Computed values

- N dangling bond bonded to two Si and one Ga, close to the interface of Si₃N₄ on polar Al₀.₂₅Ga₀.₇₅N faces, 1.1 Å into the amorphous Si3N4 from interface 1, the metal face, (0001), of Al0.25Ga0.75N against Si3N4, total charge 0, reaction: N-H + H′2 → N-H′ + HH′: RPBE (remark: one path at one site in one model; an end point may not be fully relaxed; the path dips below its start; not checked against measurements) ΔE = E_final − E_initial -0.23 eV
- Sc(MeCp)3 adsorbed on α-cristobalite SiO2(101) with 4.9 single silanols per nm², coverage 0.61 × 10¹⁴ cm⁻², molecular state: r²SCAN+rVV10 (remark: partly dissociated, with a bond stretched by over 18%) sum of the net atomic Bader charges over the adsorbate 0.06 e, vacuum level shift ΔE_vac due to adsorption -0.05 eV
- reaction (EtCp)* → cyclo[C(CHCH3)CHCHCHCH]* + H* on Al/Ni-terminated NiAl(110): RPBE//rev-vdW-DF2 (remark: not checked against measurements) reaction energy with each species adsorbed separately 0.45 eV
- dissociation step SiF₃N(CH₃)₂(a) → N(CH₃)₂(a) + SiF₃(a) on the Si-terminated C49-TiSi₂(021) slab (bulk cell with a < c < b): RPBE//rev-vdW-DF2 (remark: not checked against measurements) reaction energy with each species adsorbed separately -0.29 eV
- amorphous HfO₂ with 7.5 HF nm⁻² adsorbed on the clean surface, removal of one surface atom as H2O(g), 1.20 nm² slab cell: rev-vdW-DF2//r²SCAN+rVV10 (remark: not checked against measurements; a rebuilt layer, which a real surface needn't reach; an upper bound; one patch of a glass that a learned potential made) E_rem, lowest value among the sites found, any ligands sourced from the surface 1.16 eV
- monoclinic ZrO₂ of space group P21/c doped with Y (6.25% of cation sites) and Ti (3.12% of cation sites), compensated by vacancies on 1.56% of O sites, cell and ions relaxed to zero stress, single Zr₂₉Y₂TiO₆₃ SQS cell: DFT (LDA) (remark: not checked against measurements) average high-frequency dielectric constant ε∞ 5.24
- reduced-density amorphous InGaZnO₄ (ρ = 5.53 g cm⁻³), Ga atom (bonded to 4 O; 3.27 Å from the defect) at an O vacancy holding one H (charge -1; as H on metal; the missing O was bonded to 1 Ga and 3 Zn; nearest metals Zn at 2.0 Å, Ga at 2.2 Å, Zn at 2.5 Å, Zn at 2.5 Å and Zn at 2.7 Å): DFT-r2SCAN (remark: not checked against measurements; a learned potential made the glass; it may ionize in a larger cell; metals trap two of the electrons, and in HSE06 such forms are almost never as stable as charge +1; without the cell's charged background, about 0.2 eV higher per unit of positive charge; with the core hole its sign may differ) Ga 1s binding energy shift in the initial-state approximation, relative to the Ga mean in the pristine film 0.39 eV, initial-state ΔBE(Ga 1s) vs. the same atom without the defect 0.39 eV
- wurtzite-structure AlN alloyed with La at 25% cation-site occupancy, La atoms filling entire columns along c, unstrained single-domain Al₃₆La₁₂N₄₈ supercell: DFT-HSE06 (remark: the same calculation in r2SCAN+rVV10 missed its lab check) piezoelectric charge coefficient (d33) 3.6 pm/V, piezoelectric charge coefficient (d31) -1.9 pm/V, piezoelectric charge coefficient (d15) -6.9 pm/V, piezoelectric strain coefficient d33,f of a laterally clamped film, along c 2.60 pm/V
- α-Al2O3 (R-3c), As on O's site, charge -1, no free-carrier scattering, 1e20 defects/cm³, averaged over directions: PBEsol (partly with r²SCAN force constants) + T-matrix and Boltzmann transport (remark: the same calculation in r2SCAN missed its lab check on dopants that give free carriers; the defect's scattering is probably a little low) κ_lat at 300 K with the defect modeled as a pure force-constant perturbation 25.5 W/(m·K)
- amorphous In-Zn mixed oxide with a molar In-to-Zn ratio of 1:3, O atom (bonded to 1 In and 3 Zn; 2.87 Å from the defect) at interstitial H (charge -1; as H on metal; nearest metals Zn at 1.6 Å, Zn at 1.8 Å, Zn at 1.8 Å, Zn at 2.5 Å and Zn at 3.3 Å): DFT-r2SCAN (remark: such values missed their lab check; a learned potential made the glass; usually not the lowest form at this charge) ¹⁷O quadrupolar coupling constant C_Q 3.24 MHz, electric field gradient asymmetry parameter 0.56
- interstitial Al in organosilicate glass (SiCOH) with CH₂ making up a quarter of the inter-silicon bridges, EF at midgap: r²SCAN+rVV10 on r²SCAN geometries (remark: not checked against measurements; the glass is a bond-switching model) most stable charge state 1 e
- removal of SiH₃ from gaseous Sb(SiH₃)₂ to leave Sb(SiH₃): B2GP-PLYP-D3(BJ)//ωB97X-D3(BJ) (remark: not checked against measurements) bond dissociation energy (BDE) at 0 K 2.36 eV